{"formula": "Y3Zn2Si4", "sg": "C2/m", "case": "neutral Y interstitial, 27-atom cell, from the pure elements", "xc": "SevenNet-l3i5 (machine-learned potential)", "E_form [eV]": 2.18}
{"formula": "rhombohedral Hf₃Ti₄TaN₈", "sg": "R3̄m", "case": "neutral titanium-site vacancy (site 2 of 2), supercell size: 32 atoms, reference: pure elements", "xc": "HSE", "remark": "doubtful: it includes the strain energy of another functional's geometry", "E_form [eV]": 2.55}
{"formula": "monoclinic Ga₇P₃AsSb₃", "sg": "Cm", "case": "neutral gallium-site vacancy (site 1 of 7), supercell size: 42 atoms, reference: pure elements", "xc": "N12", "remark": "doubtful: it includes the strain energy of another functional's geometry", "E_form [eV]": 1.71}
{"formula": "K2CaSnO4", "sg": "P2/m", "case": "neutral Ca-on-Sn antisite, 32-atom cell, from the pure elements", "xc": "SevenNet-l3i5+D3(BJ) (machine-learned potential)", "E_form [eV]": 0.52}
{"formula": "trigonal Mg₃PdGa₂Al₃", "sg": "P31m", "case": "neutral aluminum-site vacancy, supercell size: 27 atoms, reference: pure elements", "xc": "r²SCAN", "E_form [eV]": 1.51}
{"formula": "tetragonal HfZrGe₂As₂", "sg": "P4mm", "case": "neutral interstitial xenon, supercell size: 24 atoms, reference: pure elements", "xc": "SevenNet-l3i5 (machine-learned potential)", "E_form [eV]": 8.56}
{"formula": "tetragonal La₂RuIrP₂O₂", "sg": "P4̄m2", "case": "neutral oxygen-site vacancy (site 2 of 2), supercell size: 32 atoms, reference: pure elements", "xc": "r²SCAN+rVV10", "E_form [eV]": 5.89}
{"formula": "Cd4S3Te", "sg": "Pm", "case": "neutral S-on-Te antisite, 32-atom cell, from the pure elements", "xc": "TM", "remark": "doubtful: it includes the strain energy of another functional's geometry", "E_form [eV]": -0.64}
{"formula": "Sc4InGa3N8", "sg": "P3m1", "case": "neutral N vacancy (site 8 of 8), 48-atom cell, from the pure elements", "xc": "LDA", "remark": "doubtful: it includes the strain energy of another functional's geometry", "E_form [eV]": 3.90}
{"formula": "orthorhombic MnTe₂", "sg": "Cmcm", "case": "neutral interstitial tellurium, supercell of 24 atoms, under manganese-rich conditions", "xc": "rVV10", "E_form [eV]": 2.74}
{"formula": "monoclinic YPd₃Au₄", "sg": "C2/m", "case": "neutral antisite yttrium on the palladium sublattice (next to 8 Au and 4 Pd), supercell size: 32 atoms, reference: pure elements", "xc": "r²SCAN+SOC", "remark": "doubtful: it includes the strain energy of another functional's geometry", "E_form [eV]": -2.52}
{"formula": "tetragonal Ca₂Pt₃AlGe₄", "sg": "P4̄m2", "case": "neutral antisite platinum on the germanium sublattice (site 3 of 3), supercell size: 30 atoms, reference: pure elements", "xc": "MACE-MPA-0 (machine-learned potential)", "E_form [eV]": -0.11}
{"formula": "orthorhombic PbCd₃SSe₃", "sg": "Pmm2", "case": "neutral selenium-site vacancy (next to 3 Cd and 1 Pb), supercell size: 32 atoms, reference: pure elements", "xc": "PET-OMAD-S (machine-learned potential)", "E_form [eV]": 2.05}
{"formula": "tetragonal MgAg₆Al", "sg": "P4/mmm", "case": "neutral silver-site vacancy (site 1 of 2), supercell size: 32 atoms, reference: pure elements", "xc": "MS1", "remark": "doubtful: it includes the strain energy of another functional's geometry", "E_form [eV]": 0.96}
{"formula": "ThFe4P12", "sg": "Im-3", "case": "neutral P-on-Fe antisite, 34-atom cell, from the pure elements", "xc": "r²SCAN", "E_form [eV]": 5.03}
{"formula": "orthorhombic Fe₄Co₃NiB₄", "sg": "Amm2", "case": "neutral boron-site vacancy, supercell size: 36 atoms, reference: pure elements", "xc": "SevenNet-l3i5 (machine-learned potential)", "E_form [eV]": 1.43}